Computed values

With HSE06 hybrid DFT, we obtain for the (01-12) surface of BaAg6F12 (space group R-3m) (ending in 2 F (out of AgF2) over Ag (out of AgF2) and 2 F, from the bulk band edges) an electron affinity χ of 6.72 eV.

Calculations on the (001) facet of alpha-Ca(BH₄)₂ (space group Fddd) (top layer 2 H, then BH₂, from the bulk band edges) with HSE06 hybrid DFT yield an electron affinity χ of 2.07 eV.

With HSE06 hybrid DFT, we obtain for the (110) facet of ordered Ga₀.₈₇₅Al₀.₁₂₅Sb (space group F4̄3m) (top layer Ga₃AlSb₄, then Ga₄Sb₄, from the bulk band edges) an electron affinity χ of 3.91 eV.

Calculations on the (011) facet of Tl₃PS₄ (space group Pnma) (top layer S, then Tl, from the bulk band edges) with r2SCAN+rVV10 yield an electron affinity χ of 3.32 eV.

Calculations on the (100) facet of MgCuAs (space group P4/nmm) (top layer MgCuAs, then MgCuAs, from the bulk band edges) with HSE06 hybrid DFT yield an electron affinity χ of 3.97 eV.

Calculations on the (001) surface of BaPd2S4 (space group P21/m) (ending in half a plane of Ba2S2 over S, from the bulk band edges) with HSE06 hybrid DFT yield an electron affinity χ of 2.07 eV.

Calculations on the (101̄) facet of Sr₂Cu₂ZrS₅ (space group C2/m) (top layer Cu, then S, from the bulk band edges) with HSE06 hybrid DFT yield an electron affinity χ of 4.33 eV.

With HSE06 hybrid DFT, we obtain for the (110) surface of CuWO4 (space group P-1) (ending in O over WO, from the bulk band edges) an electron affinity χ of 4.98 eV.

Calculations on the (10-1) surface of Gd3CI3 (space group P21/m) (ending in 2 I over Gd, from the bulk band edges) with HSE06 hybrid DFT yield an electron affinity χ of 3.33 eV.

With r2SCAN meta-GGA, we obtain for the (110) facet of ZnBe₃O₄ (space group I4̄2m) (top layer ZnBeO₂, then O, from the bulk band edges) an electron affinity χ of 1.06 eV.

Calculations on the (10-11) surface of rhombohedral B4C (space group R-3m) (ending in half a plane of B over C, from the bulk band edges) with HSE06 hybrid DFT yield an electron affinity χ of 4.65 eV.

Calculations on the (001) facet of InSb₂S₄Cl (space group C2/m) (top layer S, then In, from the bulk band edges) with HSE06 hybrid DFT yield an electron affinity χ of 4.40 eV.